First-principles data

When SrNiAgGa (space group R3m) (on the lattice of SrNiCuGa) is calculated with LDA (VWN), the density of states within about 0.2 eV of the Fermi energy is 0.528 states/eV per atom and the Fermi velocity averaged over the Fermi surface is 5.898 10⁵ m/s.
When Ti3Te4 (space group R-3m) is calculated with rVV10, the density of states within about 0.2 eV of the Fermi energy is 1.147 states/eV per atom, the degree of spin polarisation around E_F is 72.12 %, the G_Hill is 13.69 GPa, the aggregate Young's modulus Y (VRH) is 36.37 GPa, the C11 is 65.61 GPa and the C12 is 14.55 GPa.